When GaIn5NP4As [R3] is calculated with DFT (r2SCAN), the V/N is 23.2 A^3/atom.

When the (10-10) surface of NiAs-type CoS [P63/mmc] (8.6 Å film) is calculated with rev-vdW-DF2, the density of states within about 0.2 eV of the Fermi energy is 0.974 states/eV per atom.